Computed values

| formula | space group | case | method | ionization energy [eV] | experiment |
|---|---|---|---|---|---|
| potassium arsenide (KAs) | No. 19 | (101) surface | r²SCAN | 2.1 | - |
| indium gallium antimonide (InGaSb2) | No. 33 | (120) surface | r²SCAN | 4.7 | - |
| γ′-vanadium pentoxide(100) | - | - | r²SCAN | 8.4 | - |
| KBaPdTaO6(10-10) | No. 186 | - | r²SCAN+rVV10 | 5.3 | - |
| Sr3Bi3Ge3(OH)2Se9F(001) | No. 12 | - | r²SCAN+rVV10 | 1.9 | - |
| Ga2AlIrO6 | P21/m | (100) surface | r²SCAN | 4.8 | - |
| diamond (carbon) | - | (311) surface | r²SCAN | 6.2 | C (diamond, Fd-3m): ionisation energy = 6.02 eV (single crystal, photoelectric threshold, type IIb, photoemission) |
| CaScGaSiO6 | P21/c | (110) surface | r²SCAN | 6.9 | - |
| strontium scandium oxide (Sr2Sc2O5) | No. 12 | (100) surface | r²SCAN | 4.6 | - |
| RbBiO2 | C2/c | (010) surface | r²SCAN | 3.9 | - |
| Sr2YGa2S6F | P-421m | (201) surface | r²SCAN+rVV10 | 5.9 | - |
| TlGaTe2 | I4/mcm | (110) surface | r²SCAN+rVV10 | 4.5 | - |